Computed values

| Formula | Space group | System | Method | Remark | Result |
|---|---|---|---|---|---|
| MgIr2 | P63/mmc | neutral Mg-on-Ir antisite (6-fold site), 36-atom cell | r2SCAN+D3(BJ)-ATM | - | density of states within about 0.4 eV of the Fermi energy 0.659 states/eV per atom |
| Ca5Ir3S6O6 | P-62m | - | vdW-DF-cx | - | density of states within about 0.4 eV of the Fermi energy 0.590 states/eV per atom; spin polarization P close to the Fermi level -9.68 %; largest on-site spin moment 0.491 μB |
| Sn6Ge9Si | Cm | neutral Sn vacancy (site 6 of 6), 32-atom cell | hybrid DFT (HSE06) | doubtful: a label or description may not fit the structure that was computed | density of states within about 0.4 eV of the Fermi energy 0.174 states/eV per atom |
| Ta2Nb2Mn | I4/mmm | Sc substituting for Ta, 1 in 10 | mBEEF | - | density of states within about 0.4 eV of the Fermi energy 0.920 states/eV per atom |
| Sc6O5 | C2/m | F substituting for O (site 3 of 3), 1 in 15 | DFT-PBEsol | - | density of states within about 0.4 eV of the Fermi energy 0.472 states/eV per atom |
| SrCa11 | P4/mmm | neutral Ca vacancy (site 2 of 5), 24-atom cell | DFT (r2SCAN) | - | density of states within about 0.4 eV of the Fermi energy 1.126 states/eV per atom |
| Ni6AlTe2 | Cm | - | DFT-PBEsol | - | density of states within about 0.4 eV of the Fermi energy 0.766 states/eV per atom |
| Ta2CN | Cmc21, no. 36 | neutral carbon-on-nitrogen antisite, 32-site supercell | r2SCAN-L | - | density of states within about 0.4 eV of the Fermi energy 0.559 states/eV per atom |
| Ta3W3C2N4 | P3m1 | - | DFT (r2SCAN) | - | density of states within about 0.4 eV of the Fermi energy 0.170 states/eV per atom |
| ScFeSi | P-62m, no. 189 | - | WC | - | density of states within about 0.4 eV of the Fermi energy 0.747 states/eV per atom; spin polarization P close to the Fermi level -8.98 %; largest on-site spin moment 0.319 μB |
| fluorite-type PtAl2 | Fm-3m | Ag substituting for Al, 1 in 16 | hybrid DFT (HSE06) | - | density of states within about 0.4 eV of the Fermi energy 0.337 states/eV per atom |
| Mg5PtZn4 | P4/mmm, no. 123 | - | DFT (r2SCAN) | - | density of states within about 0.4 eV of the Fermi energy 0.277 states/eV per atom |
| orthorhombic perovskite SrNbO3 | - | - | hybrid DFT (HSE06) | - | density of states within about 0.4 eV of the Fermi energy 0.237 states/eV per atom |
| BaSr3Pd | Pm-3m | K substituting for Ba, 1 in 8 | MS0 | - | density of states within about 0.4 eV of the Fermi energy 0.815 states/eV per atom |
| PtAg3 | P-6m2 | Mg substituting for Ag (next to 12 Ag), 16.7% Mg | OFR2 | - | density of states within about 0.4 eV of the Fermi energy 0.356 states/eV per atom |
| Au2AgTe4 | C2/c, no. 15 | neutral gold interstitial, 28-site supercell | TM | - | density of states within about 0.4 eV of the Fermi energy 0.400 states/eV per atom |
| PtPdSi | Pm | - | DFT (r2SCAN) | - | density of states within about 0.4 eV of the Fermi energy 0.208 states/eV per atom |
| YPtAg2 | I4/mmm, no. 139 | neutral platinum-on-yttrium antisite, 36-site supercell | DFT-PBEsol | - | density of states within about 0.4 eV of the Fermi energy 0.382 states/eV per atom |
| Ir2Ga | P2/m, no. 10 | iridium-site palladium (next to 6 Ga and 7 Ir), 1/16 substitution | DFT (r2SCAN) | - | density of states within about 0.4 eV of the Fermi energy 0.508 states/eV per atom |
| Ru5Ni2Al7 | P4/mmm, no. 123 | - | r2SCAN+SOC | - | density of states within about 0.4 eV of the Fermi energy 0.539 states/eV per atom |
| A15 V3Sb | - | antimony-site silicon, 1/8 substitution | DFT-PBEsol | - | density of states within about 0.4 eV of the Fermi energy 0.937 states/eV per atom |
| La2Au3Al4Ge | C222, no. 21 | - | DFT-PBEsol | - | density of states within about 0.4 eV of the Fermi energy 0.408 states/eV per atom |
| Pt2Al3 | P-3m1, no. 164 | platinum-site tungsten, 1/18 substitution | hybrid DFT (HSE06) | - | density of states within about 0.4 eV of the Fermi energy 0.243 states/eV per atom |
| Y8GaSe4S3 | R-3m, no. 166 | selenium-site iodine (site 2 of 2), with 6.25% iodine | DFT-PBEsol | - | density of states within about 0.4 eV of the Fermi energy 0.402 states/eV per atom |
| TiPt3Si6 | P3m1, no. 156 | neutral silicon vacancy (site 5 of 6), 30-site supercell | DFT (r2SCAN) | - | density of states within about 0.4 eV of the Fermi energy 0.366 states/eV per atom |
| Ba2La4As3N2 | I4/mmm, no. 139 | neutral lanthanum vacancy, 33-site supercell | DFT-PBEsol | - | density of states within about 0.4 eV of the Fermi energy 0.106 states/eV per atom |
| Ru2Rh9Pt | P4/mmm | neutral Rh vacancy (site 4 of 4), 48-atom cell | r2SCAN+D3(BJ) | - | density of states within about 0.4 eV of the Fermi energy 1.175 states/eV per atom |
| Hf3ZrO | Pm-3m, no. 221 | - | r2SCAN+rVV10 | - | density of states within about 0.4 eV of the Fermi energy 0.670 states/eV per atom |
| TiPd2 | I4/mmm | - | optB88-vdW | - | density of states within about 0.4 eV of the Fermi energy 0.649 states/eV per atom |
| RhAu8 | I4/mmm, no. 139 | - | DFT (r2SCAN) | - | density of states within about 0.4 eV of the Fermi energy 0.538 states/eV per atom |
| Ba2CuZnO4 | P4/mmm, no. 123 | zinc-site boron, 1/4 substitution | optPBE-vdW | - | density of states within about 0.4 eV of the Fermi energy 0.145 states/eV per atom |
| HfNb2WN4 | P-6m2, no. 187 | neutral tungsten vacancy, 32-site supercell | HSE12s | - | density of states within about 0.4 eV of the Fermi energy 0.235 states/eV per atom |